Simulation summary

| Formula | Symmetry | Case | Method | Remark | Transition level ε(3+/2+) measured from the VBM [eV] |
|---|---|---|---|---|---|
| alpha-gallium oxide | R-3c | Ar at an interstitial site | G0W0 from r2SCAN + r2SCAN relaxation energies | the carriers may be the host's own; a lower state may be missing; an unsure finite-size correction; the host's gap may be too narrow; the carriers probably lie mostly on the host's atoms; not converged with the cell's size; not checked against measurements | 0.95 |